First-principles data

ZnSe in P63/mmc by MS2 => density of states N(E) averaged over approximately E_F ± 0.2 eV 0.132 states/eV per atom
Ge4Mn2SeTe5 in C2/m, monoclinic by PBEsol+DMFT (remark: not the ground state) => largest persistent d-electron local moment in the paramagnet 4.206 μB, maximum short-time (τ = 0) d-shell moment 4.266 μB
Al6InP7 in R3m, rhombohedral, +2% uniaxial strain along [11-20] by r2SCAN => conduction-band effective mass 0.35 m0
As2KSn2 in R-3m, rhombohedral by PET-MAD-S 1.6 (machine-learned potential) => frequency of the lowest Γ-point optical mode (negative values denote imaginary frequencies) 35.88 1/cm